Computed values

Formula	Space group	System	Theory	Remark	Result
InS2Tl-III	-	-	Boltzmann equation in r2SCAN+rVV10	-	relative coherence contribution to the lattice thermal conductivity at 300 K (BTE, r2SCAN) 9.32 %; lattice thermal conductivity anisotropy ratio κ_max/κ_min at 300 K (BTE, r2SCAN) 1.41; smallest eigenvalue of the κL tensor at 300 K (r2SCAN-BTE) 1.30 W/m·K; mean ratio of phonon line width to phonon frequency at 300 K (DFT-BTE, r2SCAN) 5.15 %; Tr(κL)/3 at 300 K from DFT (r2SCAN) and the Boltzmann transport equation 1.65 W/m·K
ErCuSe2	P3m1	-	r2SCANh	-	static εr 14.1
orthorhombic O5SrV2	Pmmn	gap: HSE06, wavelength: 319, thickness: 500	r2SCAN+U with independent particles and HSE06's gap, where absorption reaches 1 per μm	by direct transitions alone, 0.07 eV above the indirect gap	absorption onset (α = 1 μm⁻¹) 3.36 eV
tetragonal KNaO5SmTa	P4/nmm	-	r2SCAN	-	calculated density 5.90 g/cm^3; decomposition energy (negative if stable) -9 meV per atom
tetragonal As4Ba4Hf	P4_2/nmc	-	DD-RSH-CAM with spin-orbit coupling	-	calculated Eg^dir − Eg (DD-RSH-CAM) 0.02 eV
hexagonal Mn3NbTi3	P-6m2	-	r2SCAN	-	atomic volume 15.2 Å³/atom
tetragonal BeP2Si	I-42d	-	HSE06	-	calculated Eg^dir 1.85 eV; calculated density 2.48 g/cm^3; decomposition energy (negative if stable) -148 meV per atom
orthorhombic BiLa3O7 (100)	Cmcm	-	r2SCAN+rVV10	-	γ_surf 1.23 J/m^2